DFT results

crystal & system & method & remark & result \\
\hline
a shorted capacitor of wurtzite Al0.67Sc0.33N (0001) on Mo(110) and under Ru(0001) & 8 cation planes thick, ordered alloy with zigzag chains of the rarer cation, bcc Mo and hcp Ru strained to fit the film, abrupt single-domain model & RPBE on r²SCAN+rVV10 geometries & not checked against measurements; an energy is sensitive to the k-mesh & energy difference between the two polarisation directions (upward minus downward) -0.61 J m-2 \\
Ir(CH2CHCH2)3* → Ir(CH2CHCH2)2(CH2CCH2)* + H* on Ir(211) precovered with 7.7 O/nm² & A = 1.82 nm² & RPBE//rev-vdW-DF2 & it binds differently on the clean surface & ΔETS relative to the clean surface (gas-phase reference for both) 4.81 eV \\